Formula & Space group & System & Functional & Work function [eV] \\
\hline
La3Pd3Al & Cmcm & (130) surface & r2SCAN meta-GGA & 3.14 \\
Ti$_{2}$ReOs & #225 & (221) surface plane & r2SCAN+rVV10 & 4.17 \\
Hf$_{2}$Ni$_{6}$Pt & #12 & (20-1) surface plane, no spin & r2SCAN meta-GGA & 4.37 \\
Mg$_{3}$Au$_{6}$Cd & #11 & (113) surface plane & r2SCAN meta-GGA & 4.32 \\